{"compound": "intermediate in the aqueous cleavage of the P-O bond of PO(OH)2-OPO(OH)2 (a cluster model of phosphosilicate glass) by F⁻", "system": "3 further explicit waters, etchant at 1 mol/L, associative path; at this point: adduct", "method": "ωB97M-V/SMD//B3LYP-D4", "Wiberg bond index of the P–O bond to the leaving group": 0.46, "q_IAO(central P) [e]": 2.24, "leaving O atom charge (IAO) [e]": -0.99, "Wiberg bond order (WBO) of the new phosphorus–fluorine bond": 0.49}
{"compound": "aqueous [PH(O)(OH)-OPH(O)2]⁻", "system": "before any attack on the bond shown by the dash", "method": "ωB97M-V/SMD//B3LYP-D4", "Wiberg bond index of the P–O bond to the leaving group": 0.74, "q_IAO(central P) [e]": 1.99, "leaving O atom charge (IAO) [e]": -0.96, "orbital energy of the HOMO [eV]": -10.783, "LUMO energy (may be a diffuse state) [eV]": 1.188}